Computed values

Calculations on the (001) surface plane of rock-salt PbTe (6.6 Å slab) with HSE06@PBE yield an EA of 3.15 eV. When PbTe (cubic, Fm-3m) is measured, the electron affinity is 4.6 eV (298 K). Calculations on an isolated sheet of VHfS₄ (space group P2/m) (layer count 2) with DFT-LDA yield a net spin moment of 0.15 Bohr magnetons per atom. Calculations on the (010) surface plane of FeCo (space group Cmmm) (6.1 Å slab) with DFT (PBE) yield a work function of 4.85 eV. With vdW-DF-cx, we obtain for the (110) surface plane of Zn₂NiPt (space group Pmmm) (4.3 Å slab) (remark: doubtful: it includes the strain energy of another functional's geometry) a surface energy of 2.07 J m-2. With vdW-DF-cx, we obtain for the (11-20) surface of AgIn (space group P-6m2) (7.9 Å film) (remark: doubtful: it includes the strain energy of another functional's geometry) a surface energy of 0.76 J m-2. With DFT (PBEsol), we obtain for GaZnNi₂ (space group P4/mmm) a C13 of 169.5 GPa, a C33 of 176.0 GPa, a C44 of 111.6 GPa and a Poisson's ratio (Voigt–Reuss–Hill average) of 0.394. Calculations on Zn incorporated on the Al sublattice (site 4 of 4) in Al₄TeSeS₂ (space group P3m1) (doped with 25% zinc) with PBE+D3(BJ) yield a unit-cell parameter a of 3.780 Å, a c of 15.54 Å, a ⟨d⟩ from the doped site to its 4 NNs of 2.335 Å and a relative change in volume per atom of -1.216 %. With DFT (PBE), we obtain for hcp Zn (space group P63/mmc) a unit-cell parameter a of 2.625 Å and a c of 5.094 Å. As measured, it has a = 2.66, c = 4.93 Å.